DFT results

| Formula | Space group | Case | Method | Average DOS within approximately ±0.2 eV of the Fermi level [states/eV per atom] |
|---|---|---|---|---|
| Ru<sub>2</sub>CuAl<sub>3</sub>(100) surface | P4/nmm | film 8.5 angstroms in thickness | r2SCAN+SOC | 0.466 |
| Pd<sub>8</sub>AuIn<sub>2</sub>(001) surface | Immm | film 12.0 angstroms in thickness | HISS | 0.295 |
| Cu<sub>8</sub>P(100) surface | I4/mmm | film 11.3 angstroms in thickness | vdW-DF2 | 0.309 |
| Ir4Ni | I4/m | (100) surface, 11.9 Å film | vdW-DF3-opt2 | 1.279 |